DFT results

At the MACE-MPA-0 (machine-learned potential) level, Co2PdSi6 (P-3m1) (remark: without LO-TO splitting) shows a highest-frequency Γ mode without LO–TO splitting of 369 cm^-1.
At the MACE-MPA-0 (machine-learned potential) level, NbVN2 (Pmma) (remark: without LO-TO splitting) shows a highest-frequency Γ mode without LO–TO splitting of 662 cm^-1.
According to rev-vdW-DF2, WAs (#109) (remark: without LO-TO splitting) has a highest-frequency Γ mode without LO–TO splitting of 274 cm^-1.
At the PET-MAD-S 1.6 (machine-learned potential) level, K$_{6}$NBr$_{3}$ (#225) (remark: without LO-TO splitting) shows a highest-frequency Γ mode without LO–TO splitting of 327 cm^-1.